Simulation summary

A15 Cr3Ru (Pm-3n) by DFT (r2SCAN) => calculated band-gap energy 0.00 eV [lab value: band gap 0 eV (Cr3Si type, a metal, no gap)]
IrTi2WO8 (Cmm2), point defect F_O (site 2 of 4), 12.5% F doping by HISS => electronic density of states near the Fermi level (within about 0.4 eV) 0.180 states/eV per atom
NbZr3O (Pm-3m) by hybrid DFT (HSE06) => electronic density of states near the Fermi level (within about 0.4 eV) 0.540 states/eV per atom
(0001) Co3Fe4 surface (R-3m), 17.0 Å thick film by DFT (r2SCAN) (remark: doubtful) => electronic density of states near the Fermi level (within about 0.2 eV) 0.362 states/eV per atom, spin polarization ratio near the Fermi energy -37.19 %
WC-type NbN, point defect Cu_Nb, substituted fraction x = 1/18 by HISS => electronic density of states near the Fermi level (within about 0.4 eV) 0.086 states/eV per atom
(11-20) Zn2CdSe3 surface (P3m1), 8.2 Å thick film by PET-OMAD-S (machine-learned potential) => surface energy per unit area 0.33 J/m²
(100) NpOS surface (P4/nmm), 9.4 Å thick film by PBEsol+SOC (remark: doubtful: the cells may be in different spin or electronic states, so their differences needn't come from the stated change) => net magnetic moment μ 0.88 μ_B/atom
Cu6Ni (C2/m) by DFT (r2SCAN) => electronic density of states near the Fermi level (within about 0.2 eV) 0.407 states/eV per atom
(110) SnGe5 surface (Cmc2_1), H-terminated 12.3 Å slab by hybrid DFT (HSE06) (remark: doubtful: it includes the strain energy of another functional's geometry) => surface energy referenced to the bulk and molecular H2 0.347 J/m²
Ta2TiZrSi8 (Amm2), point defect V_Si (q = 0) (next to 4 Si, 2 Ta and 2 Ti), relative to the pure elements, supercell of 36 atoms by AM05 (remark: doubtful: it includes the strain energy of another functional's geometry) => formation energy 0.97 eV
Cr3Ge (Pm-3n), Cd substituting for Cr, 1 in 24 by N12 (remark: doubtful: it includes the strain energy of another functional's geometry) => substitution energy E_sub 3.45 eV
ZrMoN2 (P-6m2), P substituting for N (next to 3 Mo and 2 Zr), 1 in 16 by DFT (LDA) (remark: doubtful: it includes the strain energy of another functional's geometry) => substitution energy E_sub 2.26 eV
(100) Al2Ga3InP6 surface (C2), 11.7 Å thick film by PBEsol+D3(BJ) => E_vac − E_VBM 5.41 eV
Pt2Pd3Mn (C2) by BLYP (remark: not the ground state; doubtful: it includes the strain energy of another functional's geometry) => formation energy -0.16 eV per atom
SnNiPdTi (F-43m), point defect Ni_Pd (q = 0), periodic cell with 32 atoms by DFT-PBEsol => electronic density of states near the Fermi level (within about 0.4 eV) 0.674 states/eV per atom
AgCuSb (P4/nmm) by DFT-PBEsol => mean atomic volume 18.2 A^3/atom
Ca2LaN2 (R-3m) by r2SCAN+D3(BJ) => cell length a 3.658 angstrom, length of lattice vector c 28.30 angstrom
PtNiZn3 (C2/c), (001) surface, 8.6 Å film by HSE12 => calculated band-gap energy 0.00 eV
AgKF4 (I4/mcm), point defect Hg_Ag, substituted fraction x = 1/4 by hybrid DFT (HSE06) => calculated largest spacing between adjacent energy levels near the Fermi level 2.869 eV, calculated gap between the highest occupied and lowest unoccupied levels 2.259 eV, M_tot per cell 1 μ_B, maximum site-projected spin moment 0.372 μ_B
infinite-layer CuCaO2, point defect Te_Cu, substituted fraction x = 1/8 by BEEF-vdW => electronic density of states near the Fermi level (within about 0.4 eV) 0.148 states/eV per atom
Ga6NP5 (P3m1), point defect V_P (q = 0) (site 5 of 5), periodic cell with 48 atoms by DFT (r2SCAN) => mean outward relaxation of the nearest neighbours around the defect -0.106 angstrom, maximum atomic displacement in the host lattice 0.221 angstrom
Ba2SrSb2 (P-3m1) by SevenNet-0 (machine-learned potential) (remark: without LO-TO splitting) => top zone-centre optical mode 76 cm-1
(100) SnScTe surface (P4/nmm), 10.1 Å thick film by DFT (r2SCAN) => surface energy per unit area 0.80 J/m²
cubic MnTlCl3, point defect O_Cl, substituted fraction x = 1/18 by DFT-PBEsol => substitution energy E_sub -0.02 eV
Co2La4Mg3 (P2/m), point defect V_La (q = 0) (15-fold site), relative to the pure elements, supercell of 36 atoms by AM05 (remark: doubtful: it includes the strain energy of another functional's geometry) => formation energy 2.54 eV
Cs4SSe (R-3m), point defect Cl_S, substituted fraction x = 1/4 by hybrid DFT (HSE06) => calculated largest spacing between adjacent energy levels near the Fermi level 2.136 eV, maximum site-projected spin moment 0.004 μ_B
BiIn3Te4 (Pmmn), point defect Zn_In (site 2 of 2), substituted fraction x = 1/12 by DFT (r2SCAN) => electronic density of states near the Fermi level (within about 0.4 eV) 0.412 states/eV per atom
MgSn2O3 (Pmmn), neutral O interstitial, 24-atom cell, from the pure elements by MACE-MPA-0+D3(BJ) (machine-learned potential) => formation energy -2.80 eV
(0001) NiMgO3 surface (R-3), 9.0 Å thick film by DFT (r2SCAN) => E_vac − E_CBM 6.33 eV
ZnRuHf2 (P4/mmm) by DFT (LDA) (remark: doubtful) => mean carrier speed at the Fermi energy 3.438 10⁵ m/s
SrTa2O6 (P-31m), (11-20) surface, 5.3 Å film by DFT (r2SCAN) => surface energy per unit area 0.84 J/m²
Sc6TeO12 (R-3) by DFT-PBEsol => calculated band-gap energy 3.52 eV